First-principles data

compound; space group; method; result
tetragonal KYCu₂O₄; P4/mmm, no. 123; r²SCAN+U; "Bader volume averaged over K sites 18.0 Å3; Bader volume averaged over Y sites 11.8 Å3; Bader volume averaged over Cu sites 12.2 Å3; Bader volume averaged over O sites 12.6 Å3"
orthorhombic Sc₇Mg₂Co₂; Imm2, no. 44; r2SCAN; "Bader volume averaged over Sc sites 16.9 Å3; Bader volume averaged over Mg sites 29.9 Å3; Bader volume averaged over Co sites 31.6 Å3"
orthorhombic Li₈As₂Se; Immm, no. 71; r2SCAN; "Bader volume averaged over Li sites 3.8 Å3; Bader volume averaged over As sites 47.7 Å3; Bader volume averaged over Se sites 44.4 Å3"
orthorhombic Ca₃Y₃Ge₄; Amm2, no. 38; r2SCAN; "Bader volume averaged over Ca sites 15.4 Å3; Bader volume averaged over Y sites 23.1 Å3; Bader volume averaged over Ge sites 34.2 Å3"
rhombohedral Ba₂Pd₆SiP; R3̄m, no. 166; r2SCAN; "Bader volume averaged over Ba sites 25.3 Å3; Bader volume averaged over Pd sites 20.8 Å3; Bader volume averaged over Si sites 14.1 Å3; Bader volume averaged over P sites 15.9 Å3"
orthorhombic USnTe₄; Cmc2₁, no. 36; r²SCAN+rVV10; "Bader volume averaged over U sites 22.0 Å3; Bader volume averaged over Sn sites 26.6 Å3; Bader volume averaged over Te sites 36.9 Å3"
tetragonal MgNiAs; P4/nmm, no. 129; r2SCAN; "Bader volume averaged over Mg sites 6.0 Å3; Bader volume averaged over Ni sites 13.4 Å3; Bader volume averaged over As sites 26.8 Å3"
orthorhombic ZrFeGe₃; Pbcm, no. 57; r2SCAN; "Bader volume averaged over Zr sites 14.4 Å3; Bader volume averaged over Fe sites 11.9 Å3; Bader volume averaged over Ge sites 19.0 Å3"
monoclinic CaAu₂Ga₃; C2/m, no. 12; r2SCAN; "Bader volume averaged over Ca sites 13.5 Å3; Bader volume averaged over Au sites 26.2 Å3; Bader volume averaged over Ga sites 17.1 Å3"
TiTa3B8; P6/mmm; r2SCAN; "Bader volume averaged over Ti sites 8.3 Å3; Bader volume averaged over Ta sites 11.3 Å3; Bader volume averaged over B sites 8.2 Å3"
orthorhombic ScMnPt₂; Pmmm, no. 47; r2SCAN; "Bader volume averaged over Sc sites 9.6 Å3; Bader volume averaged over Mn sites 11.0 Å3; Bader volume averaged over Pt sites 22.3 Å3"
Mg2Ni7P4; Pmn21; r2SCAN; "Bader volume averaged over Mg sites 5.7 Å3; Bader volume averaged over Ni sites 11.9 Å3; Bader volume averaged over P sites 16.5 Å3"
tetragonal Ba₂ScZn₃Sn₄; P4̄m2, no. 115; r2SCAN; "Bader volume averaged over Ba sites 28.3 Å3; Bader volume averaged over Sc sites 14.3 Å3; Bader volume averaged over Zn sites 20.5 Å3; Bader volume averaged over Sn sites 34.1 Å3"
tetragonal Ta₅VSb₂; P4̄m2, no. 115; r2SCAN; "Bader volume averaged over Ta sites 17.0 Å3; Bader volume averaged over V sites 12.4 Å3; Bader volume averaged over Sb sites 22.4 Å3"
rhombohedral CsRbGa₂Cl₈; R3̄, no. 148; r²SCAN+rVV10; "Bader volume averaged over Cs sites 37.7 Å3; Bader volume averaged over Rb sites 29.8 Å3; Bader volume averaged over Ga sites 10.9 Å3; Bader volume averaged over Cl sites 35.0 Å3"
orthorhombic Y₄GeTe₃; Cmmm, no. 65; r²SCAN+rVV10; "Bader volume averaged over Y sites 16.9 Å3; Bader volume averaged over Ge sites 36.1 Å3; Bader volume averaged over Te sites 40.7 Å3"
cubic TiVMoPt; F4̄3m, no. 216; r2SCAN; "Bader volume averaged over Ti sites 9.2 Å3; Bader volume averaged over V sites 10.2 Å3; Bader volume averaged over Mo sites 17.7 Å3; Bader volume averaged over Pt sites 22.2 Å3"
LiZn(CO3)(OH); Pmn21; r2SCAN; "Bader volume averaged over Li sites 3.1 Å3; Bader volume averaged over Zn sites 10.6 Å3; Bader volume averaged over H sites 1.8 Å3; Bader volume averaged over C sites 3.2 Å3; Bader volume averaged over O sites 16.1 Å3"
orthorhombic TiRh₄Ir; Cmmm, no. 65; r2SCAN; "Bader volume averaged over Ti sites 8.5 Å3; Bader volume averaged over Rh sites 14.6 Å3; Bader volume averaged over Ir sites 16.9 Å3"
PtIn4; P4/mmm; r2SCAN; "Bader volume averaged over Pt sites 25.2 Å3; Bader volume averaged over In sites 24.7 Å3"
hexagonal Hf₂CoAl₃; P6₃/mmc, no. 194; r2SCAN; "Bader volume averaged over Hf sites 16.3 Å3; Bader volume averaged over Co sites 21.8 Å3; Bader volume averaged over Al sites 14.1 Å3"
rhombohedral Y₃Rh₇Pd₂; R3̄m, no. 166; r2SCAN; "Bader volume averaged over Y sites 14.7 Å3; Bader volume averaged over Rh sites 18.4 Å3; Bader volume averaged over Pd sites 17.4 Å3"
yellow-phase CsPbI₃; -; r²SCAN+rVV10; "Bader volume averaged over Cs sites 39.6 Å3; Bader volume averaged over Pb sites 27.2 Å3; Bader volume averaged over I sites 51.8 Å3"
monoclinic SrCa₄Se₅; C2/m, no. 12; r²SCAN+rVV10; "Bader volume averaged over Sr sites 18.6 Å3; Bader volume averaged over Ca sites 13.9 Å3; Bader volume averaged over Se sites 38.5 Å3"